DFT results

PET-OMat-S (machine-learned potential) predicts that GaAl3P3Sb (Cm, #8) has a bulk modulus of 67 GPa. HSE12s gives Mg2Zn3Te5 (magnesium zinc telluride) (I-4m2, #119) (uniaxially strained by +1.5% along [110]) a computed smallest direct gap of 2.487 eV.